Simulation summary

| Formula | Case | Functional | Remark | Result |
|---|---|---|---|---|
| a free-standing (011) film of 4 cation layers cut from polar orthorhombic (Pca21) ZrO2 | polar axis c, with 3 H2O taken up on each face and 1 × (H⁺ taken off on the positive face and H⁺ added on the negative face) per 38 Å² cell | one-shot HSE06 on r2SCAN+rVV10 orbitals and geometries | not checked against measurements; rough, as the bare film leaves this phase | energy change per cell on H₂O uptake, relative to the bare film (negative if favourable) -5.424 eV |
| a free-standing (101) film of 8 cation layers cut from polar orthorhombic (Pca21) Hf0.5Zr0.5O2 | polar axis c, Hf and Zr in alternate planes, with 3 H2O taken up on each face per 37 Å² cell | PBEsol on r2SCAN+rVV10 geometries | the same calculation in r2SCAN+rVV10 missed its lab check; includes the effect of the field from its faces' net charge; it may have no barrier to the lower form; only metastable | [E(slab + n H₂O) − E(bare slab) − n E(H₂O)]/n -1.402 eV |
| a free-standing (001) film of 6 cation layers cut from polar orthorhombic (Pca21) HfO2 | polar axis c, 1×2 cell, with 1 × (F⁻ added on the positive face and O replaced by F on the negative face) per 52 Å² cell | LDA on r2SCAN+rVV10 geometries | not checked against measurements; includes the effect of the field from its faces' net charge; rough, as the bare film leaves this phase | surface charge-pair formation energy E_f with respect to the clean film (per pair, HF in, H₂O out, favorable if negative) -0.538 eV |